Computed values

C13H10BrNO2 (P-1)
functional: r²SCAN+rVV10
electric field gradient V_zz at N: -8.05 ×10²¹ V/m²
nitrogen electric field gradient (EFG) asymmetry parameter: 0.04
absolute value of the nuclear quadrupole coupling constant of nitrogen: 3.98 MHz
max. NQR freq. (N): 3.03 MHz
electric field gradient V_zz at Br: 73.8 ×10²¹ V/m²
bromine electric field gradient (EFG) asymmetry parameter: 0.01

La₃NiPt₂In₃ (P6̄2m, no. 189)
functional: DFT (r2SCAN)
Ni–In nearest-neighbor distance: 2.73 angstrom
Pt–In nearest-neighbor distance: 3.04 angstrom
La–Pt nearest-neighbor distance: 3.09 angstrom

Cs₂LiAgF₄ (I4̄, no. 82)
functional: DFT (r2SCAN)
conduction-band effective mass: 0.61 m_e

Pd₂Pt₃Zn (Fddd, no. 70)
functional: DFT (r2SCAN)
electric field gradient V_zz at Pd: -1.23 ×10²¹ V/m²
palladium electric field gradient (EFG) asymmetry parameter: 0.45
absolute value of the nuclear quadrupole coupling constant of palladium: 19.6 MHz
max. NQR freq. (Pd): 5.67 MHz
electric field gradient V_zz at Zn: 0.96 ×10²¹ V/m²
zinc electric field gradient (EFG) asymmetry parameter: 0.38

Na2CeInSe4 (P2/m)
functional: r²SCAN+rVV10
Ce 5d PDOS at E_F (states/eV/Ce atom): 0.043
Ce 4f PDOS at E_F (states/eV/Ce atom): 2.36
In 5s PDOS at E_F (states/eV/In atom): 0.086
In 5p PDOS at E_F (states/eV/In atom): 0.002
Se 4p PDOS at E_F (states/eV/Se atom): 0.013

ScNbS₄ (C2/m, no. 12)
functional: hybrid DFT (HSE06)
calculated band gap E_g: 0.35 eV

Ti₃CuN (Pm3̄m, no. 221)
functional: DFT (r2SCAN)
second-order elastic constant C11: 375 GPa
second-order elastic constant C12: 86.2 GPa
second-order elastic constant C44: 92.7 GPa

Ba₃Si₄P₆ (P2₁/m, no. 11)
functional: DFT (r2SCAN)
energy offset between the first and second valence bands: 0.21 eV

Rh₆CuZn₅ (Immm, no. 71)
functional: DFT (r2SCAN)
Rh 4d PDOS at E_F (states/eV/Rh atom): 1.24
Cu 3d PDOS at E_F (states/eV/Cu atom): 0.97
Zn 3d PDOS at E_F (states/eV/Zn atom): 0.028

Ag₂CuS₂ (Immm, no. 71)
functional: DFT (r2SCAN)
formation energy: -0.11 eV atom⁻¹

C15H15N3OS (P-1)
functional: r²SCAN+rVV10
effective mass m_n* for electrons 2° away from the a axis: 1.4 m_e
m_e* at 8° from [011]: 6.5 m_e
m_e* at 4° from [011̄]: 37 m_e

MnFe3S4 (P-43m)
functional: DFT (r2SCAN)
average spin moment per Mn atom including induced moments: 3.63 μ_B
average spin moment per Fe atom including induced moments: 3.51 μ_B